First-principles data

[rev-vdW-DF2] α-cristobalite SiO2(101) slab bearing 4.9 single silanols (≡Si-OH) per square nanometer of surface, band of the O-H stretch of weakly hydrogen-bonded OH bonded to Si (the higher in wavenumber of 2 such; 2 modes per cell) at the reacting site before the step Mo(CO)6 → Mo(CO)5* + CO, 1.6 nm² surface cell: average length of the stretching bonds = 0.976 angstrom